Relaxed structures from a DFT study of C on P's site next to P on In's site in InP (F-43m)

They can include metastable forms, forms that only their symmetry keeps from distorting, and reference structures, such as a clean host or a free molecule. Many lattices were held, and may come from another functional. Learned potentials proposed many of the starting structures, and made any amorphous part.

A supercell with the defect (1 C, 31 In and 32 P atoms, charge +1), relaxed in r2SCAN:
64
Lattice="0 0 11.8134 0 11.8135 0 -11.8135 0 0" pbc="T T T"
In -0.058 0.045 0.018
In -8.905 3.008 0.02
In -5.863 5.905 0.003
In -2.949 8.812 0.002
In -2.714 3.037 0.24
In -0.083 5.662 0.245
P -4.406 1.523 1.46
P -7.375 4.432 1.475
P -4.328 7.281 1.525
P -10.385 7.356 1.464
P -1.48 10.328 1.473
P -7.413 10.364 1.486
P -10.574 1.711 1.618
C -1.241 4.192 1.715
P -0.208 3.158 2.748
In -2.937 0.043 2.896
In -5.898 2.96 2.946
In -2.714 5.666 2.87
In -8.904 5.887 2.899
In -5.876 8.831 2.947
In -0.009 8.854 2.946
In -8.919 0.063 2.975
P -1.338 1.712 4.194
P -10.573 4.289 4.196
P -7.381 1.487 4.419
P -4.406 4.446 4.384
P -7.414 7.349 4.416
P -1.493 7.358 4.382
P -10.346 10.336 4.416
P -4.397 10.368 4.418
In -11.787 0.062 5.843
In -8.919 2.931 5.844
In -5.906 0 5.907
In -2.936 3.011 5.863
In -5.897 5.913 5.893
In -0.057 5.889 5.861
In -2.959 8.849 5.892
In -8.863 8.857 5.902
P -10.345 1.489 7.383
P -4.397 1.49 7.352
P -7.412 4.421 7.356
P -1.479 4.433 7.392
P -10.35 7.35 7.351
P -4.416 7.371 7.396
P -7.384 10.334 7.386
P -1.465 10.366 7.354
In -8.862 0.005 8.864
In -2.959 0.015 8.871
In -5.875 2.961 8.89
In -0.008 2.96 8.865
In -8.877 5.913 8.872
In -2.949 5.905 8.908
In -0.004 8.83 8.89
In -5.902 8.857 8.862
P -7.373 7.373 10.348
P -4.416 10.324 10.349
P -7.413 1.492 10.371
P -1.493 1.526 10.362
P -10.385 4.443 10.363
P -4.328 4.383 10.44
P -1.424 7.279 10.441
P -10.35 10.37 10.371
In -5.897 0.014 11.807
In -8.878 8.848 11.808

A supercell with the defect (1 C, 31 In and 32 P atoms, charge +1), relaxed in HSE06:
64
Lattice="0 0 11.8134 0 11.8135 0 -11.8135 0 0" pbc="T T T"
In -0.061 0.045 0.018
In -8.905 3.012 0.019
In -5.862 5.905 0.002
In -2.95 8.811 0.002
In -2.706 3.039 0.246
In -0.084 5.658 0.249
P -4.404 1.525 1.459
P -7.375 4.432 1.475
P -4.326 7.279 1.525
P -10.386 7.357 1.462
P -1.48 10.327 1.474
P -7.413 10.368 1.485
P -10.577 1.715 1.621
C -1.239 4.193 1.714
P -0.201 3.154 2.753
In -2.937 0.044 2.893
In -5.896 2.961 2.945
In -2.706 5.661 2.868
In -8.905 5.888 2.895
In -5.875 8.83 2.943
In -0.009 8.85 2.946
In -8.918 0.059 2.982
P -1.334 1.717 4.19
P -10.577 4.286 4.192
P -7.381 1.488 4.418
P -4.404 4.447 4.381
P -7.415 7.351 4.413
P -1.495 7.358 4.382
P -10.348 10.335 4.417
P -4.398 10.369 4.416
In -11.783 0.059 5.847
In -8.917 2.925 5.848
In -5.905 0 5.907
In -2.937 3.014 5.863
In -5.896 5.914 5.888
In -0.061 5.889 5.861
In -2.96 8.85 5.892
In -8.862 8.855 5.903
P -10.352 7.349 7.35
P -10.347 1.489 7.385
P -4.397 1.491 7.351
P -7.413 4.422 7.353
P -1.479 4.432 7.393
P -4.418 7.371 7.395
P -7.384 10.335 7.385
P -1.466 10.367 7.353
In -8.861 0.003 8.866
In -2.96 0.015 8.871
In -5.874 2.964 8.89
In -0.008 2.959 8.87
In -8.878 5.912 8.87
In -2.949 5.904 8.909
In -0.007 8.828 8.891
In -5.903 8.857 8.863
P -7.375 7.373 10.348
P -4.418 10.326 10.349
P -7.415 1.494 10.369
P -1.494 1.525 10.363
P -10.386 4.445 10.363
P -4.326 4.382 10.441
P -1.426 7.278 10.442
P -10.353 10.37 10.371
In -5.897 0.018 11.807
In -8.878 8.85 11.808

A supercell with the defect (1 C, 31 In and 32 P atoms, charge +1), relaxed in PBEsol:
64
Lattice="0 0 11.8134 0 11.8135 0 -11.8135 0 0" pbc="T T T"
In -0.059 0.046 0.021
In -8.908 3.009 0.023
In -5.862 5.904 0.003
In -2.95 8.812 0.002
In -2.707 3.04 0.244
In -0.086 5.659 0.247
P -4.405 1.527 1.458
P -7.374 4.432 1.475
P -4.327 7.28 1.527
P -10.388 7.357 1.461
P -1.48 10.325 1.474
P -7.412 10.366 1.482
P -10.572 1.709 1.616
C -1.245 4.197 1.709
P -0.208 3.158 2.748
In -2.935 0.046 2.895
In -5.898 2.959 2.947
In -2.707 5.662 2.866
In -8.908 5.884 2.897
In -5.877 8.831 2.946
In -0.008 8.853 2.949
In -8.919 0.061 2.977
P -1.341 1.712 4.195
P -10.572 4.291 4.198
P -7.38 1.487 4.42
P -4.405 4.448 4.379
P -7.415 7.349 4.413
P -1.495 7.358 4.381
P -10.345 10.334 4.419
P -4.397 10.369 4.416
In -11.786 0.063 5.843
In -8.919 2.93 5.846
In -5.905 0 5.907
In -2.934 3.013 5.861
In -5.896 5.915 5.888
In -0.058 5.886 5.86
In -8.86 8.853 5.904
In -2.96 8.85 5.892
P -10.344 1.487 7.386
P -4.397 1.492 7.351
P -7.412 4.425 7.354
P -1.48 4.433 7.395
P -10.352 7.349 7.351
P -4.416 7.37 7.395
P -7.382 10.332 7.387
P -1.467 10.367 7.353
In -8.859 0.002 8.867
In -2.961 0.016 8.87
In -5.876 2.962 8.889
In -0.007 2.958 8.867
In -8.878 5.914 8.872
In -2.949 5.905 8.909
In -0.004 8.83 8.89
In -5.902 8.856 8.863
P -7.373 7.371 10.348
P -4.417 10.325 10.349
P -7.414 1.494 10.37
P -1.495 1.526 10.362
P -10.388 4.445 10.363
P -4.326 4.381 10.441
P -1.423 7.279 10.442
P -10.351 10.37 10.372
In -5.896 0.018 11.805
In -8.878 8.848 11.807

A supercell with the defect (1 C, 31 In and 32 P atoms, charge +1), relaxed in RPBE:
64
Lattice="0 0 11.8134 0 11.8135 0 -11.8135 0 0" pbc="T T T"
In -0.056 0.047 0.02
In -8.909 3.007 0.021
In -5.859 5.902 0.004
In -2.95 8.81 0.002
In -2.706 3.04 0.245
In -0.086 5.659 0.247
P -4.406 1.527 1.457
P -7.376 4.431 1.476
P -4.323 7.277 1.531
P -10.387 7.358 1.459
P -1.481 10.327 1.474
P -7.412 10.366 1.485
P -10.575 1.711 1.622
C -1.239 4.192 1.715
P -0.201 3.152 2.754
In -2.935 0.048 2.897
In -5.9 2.959 2.949
In -2.707 5.662 2.866
In -8.909 5.885 2.901
In -5.875 8.831 2.943
In -0.009 8.853 2.946
In -8.922 0.065 2.969
P -1.333 1.714 4.194
P -10.575 4.284 4.196
P -7.382 1.486 4.42
P -4.407 4.451 4.38
P -7.416 7.35 4.413
P -1.496 7.359 4.381
P -10.347 10.336 4.415
P -4.397 10.37 4.415
In -11.791 0.066 5.839
In -8.922 2.936 5.842
In -5.906 0 5.907
In -2.935 3.011 5.859
In -5.898 5.914 5.891
In -0.056 5.887 5.86
In -8.863 8.857 5.902
In -2.96 8.85 5.892
P -10.345 1.488 7.383
P -4.397 1.492 7.35
P -7.413 4.422 7.355
P -1.48 4.433 7.394
P -10.352 7.35 7.35
P -4.416 7.37 7.396
P -7.384 10.333 7.387
P -1.464 10.368 7.352
In -8.862 0.004 8.865
In -2.96 0.015 8.87
In -5.875 2.964 8.889
In -0.007 2.957 8.865
In -8.877 5.914 8.871
In -2.949 5.905 8.91
In -0.007 8.831 8.89
In -5.903 8.856 8.864
P -7.415 1.495 10.37
P -1.496 1.525 10.361
P -10.387 4.447 10.361
P -4.323 4.375 10.443
P -1.419 7.277 10.444
P -7.37 7.369 10.351
P -4.417 10.324 10.35
P -10.352 10.37 10.372
In -5.897 0.018 11.806
In -8.876 8.848 11.807
